DFT results

Formula  Case  Functional  Remark  Q − Q_self for the vacancy hop, with Zr as the self-diffusing atom (barrier difference less binding) [eV]
substitutional tin on an zirconium site in a-Ni50Zr50  averaged over sites  RPBE on r2SCAN geometries  the same calculation in r2SCAN missed its lab check; a learned potential made the glass; only 2 sites gave a value; sites were chosen for an easy hop of the host's atom  0.06